Crystal, Space group, Case, Functional, Remark, Energy of formation [eV per atom], experiment
Sr3HfSn2O9, P4/mmm, -, PBEsol, -, -2.70, -
Lu3MnFe2Sn6, Cmmm, -, PBE, -, -0.29, -
In4AlP5, R3m, -, LDA, -, -0.27, -
HfTiS4, P-3m1, -, optB88-vdW, doubtful: it includes the strain energy of another functional's geometry, -1.63, -
wolframite-type scandium orthotantalate, -, -, r2SCAN+D3(BJ), -, -3.51, -
iron disilicide, Fm-3m, -, PET-OMat-S (machine-learned potential), -, -0.25, FeSi2 (Cmce): formation enthalpy -18.6 kcal/mol (298 K)
MnNiP, P-62m, -, PBE, -, -0.57, -
wurtzite carborundum, -, input structure: wurtzite (B4), PBEsol, -, -0.27, "SiC (β, cubic, F-43m): formation enthalpy -65.3 kJ/mol (298 K)"
NiCoSi4, P4/mmm, -, PBEsol, -, -0.56, -
GdNi4P2, P42/mnm, -, PBE+U, -, -0.80, -
Gd2FeB4, Ibam, -, PBE+U, -, 0.06, -
SrCaZr2O6, P4mm, -, MACE-MPA-0+D3(BJ) (machine-learned potential), -, -3.39, -
Cu3Ni3P4Cl4, Imm2, -, PBEsol, doubtful: it includes the strain energy of another functional's geometry, -0.17, -
MnFeCo3Pt3, P4mm, -, PET-OMat-S (machine-learned potential), -, -0.13, -
tin(IV) oxide, P3221, -, PBEsol, -, -1.40, "SnO2 (P42/mnm): formation enthalpy -138 kcal/mol, or -1.99 eV/atom (298 K)"
Ba2Hg3Ni7O14, C2/m, -, PBE+U, -, -1.13, -
W2CGe, R-3m, -, r2SCAN, -, 0.22, -
HgZn3Se4, P3m1, -, PBE, -, -0.55, -
ZrMoC2, R-3m, -, PET-OMat-S (machine-learned potential), -, -0.48, -
Si3GeO8, C2/m, -, MACE-MPA-0+D3(BJ) (machine-learned potential), -, -2.64, -
TmEu2Ir3Ga8, Immm, -, PBE+U, -, -0.50, -
InGaSe2, P4/mmm, -, PBEsol, -, -0.40, -
Hg2Ge2N3Cl3, R3, -, r2SCAN+D3(BJ), doubtful: it includes the strain energy of another functional's geometry, -0.04, -
Pb4HgS5, I-4m2, -, TPSS, -, -0.28, -